formula & symmetry & functional & magnetic moment [μB/atom] \\
\hline
ZrGe8Si3Se24 & P1 & r2SCAN+rVV10 & 0.00 \\
NaInSi2O6 & C2/c & HSE06 hybrid DFT & 0.00 \\
Li2ScHfN3 & P2/m & r2SCAN meta-GGA & 0.00 \\
Ba2Zr2Al7Te & P-3m1 & r2SCAN meta-GGA & 0.00 \\
BaZnAl4Si2 & R3m & r2SCAN meta-GGA & 0.00 \\
Li4Co2Si3 & P-62m & r2SCAN+rVV10 & 0.00 \\
Nb5WOs2 & R-3m & r2SCAN meta-GGA & 0.00 \\
ZnAl2SiO6 & R3 & r2SCAN+U & 0.00 \\
MgCoSi & Pnma & r2SCAN meta-GGA & 0.00 \\
MnFe5Al4 & Pmmm & r2SCAN meta-GGA & 0.00 \\
CuHf2V6O18 & P-1 & HSE06 hybrid DFT & 0.00 \\
Zr4Co7Si6 & Im-3m & r2SCAN meta-GGA & 0.05 \\